Calculated properties

According to HSE03+SOC, La3AuN3 (space group P4/mmm) has an atomic volume of 18.3 Å³ per atom.

According to r2SCAN, Au4 In3 Sb2 Sn3 (space group R3m, #160) has an atomic volume of 25.1 Å³ per atom.

According to r²SCAN+D3(BJ), Lu2Br5 (space group P21/m) (-1.5% uniaxial strain along [010]) has an atomic volume of 28.0 Å³ per atom.

According to SCAN+rVV10, Pd1 Ru1 Si4 (space group R-3m, #166) has an atomic volume of 15.1 Å³ per atom.